VFe2Co3H3 (No. 157) was studied in r2SCAN meta-GGA, where its theoretical density equals 7.72 g/cm3, its ΔE vs. competing phases equals 197 meV/atom, its cohesive energy Ec equals 3.90 eV per atom and its DOS at EF equals 0.31 per eV per atom.

Within r2SCAN meta-GGA, ZrNbGa (No. 139) (treated as non-magnetic) is found to have a theoretical density of 7.44 g/cm3, a cohesive energy Ec of 5.50 eV per atom and a DOS at EF of 0.86 per eV per atom.

CsCdSbTe2S (Cmc21) was studied in r2SCAN with spin-orbit coupling, where its energy gap from the r2SCAN meta-GGA with spin-orbit interaction equals 1.00 eV.

Cs2LiScI6 (No. 225) was studied in r2SCAN meta-GGA, where its total magnetic moment per atom equals 0.00 μ_B/atom.